diamond:In (Fd-3m host, 3.12% In occupancy of the C sites, 5.5×10²¹ dopants per cm³), periodically repeated neutral dopants, lattice constants fixed at the undoped r2SCAN values, no SOC; HSE06 on r²SCAN geometries (remark: not checked against measurements; its carriers are neither clearly free nor bound; the valence band edge is ill-defined); calculated mean energy of the lowest impurity band in the gap (above the valence band edge): 0.41 eV; calculated bottom of the lowest impurity band in the gap (above the valence band edge): 0.06 eV; calculated top of the lowest impurity band in the gap (above the valence band edge): 1.66 eV; filling of the lowest impurity band in the gap: 96 %; share on In of the lowest impurity band in the gap: 27 %; share on In's neighbors of the lowest impurity band in the gap: 38 %
In<sub>2</sub>O<sub>3</sub> in the Ia-3 structure with 2.08% substitution of O by Se (9.5×10²⁰ cm⁻³), periodically repeated neutral dopants, lattice constants fixed at the undoped r2SCAN values, no SOC; LAK on r²SCAN geometries (remark: not checked against measurements); calculated mean energy of the lowest impurity band in the gap (above the valence band edge): 0.34 eV; calculated bottom of the lowest impurity band in the gap (above the valence band edge): 0.20 eV; calculated top of the lowest impurity band in the gap (above the valence band edge): 0.50 eV; filling of the lowest impurity band in the gap: 100 %; share on Se of the lowest impurity band in the gap: 25 %; share on Se's neighbors of the lowest impurity band in the gap: 9 %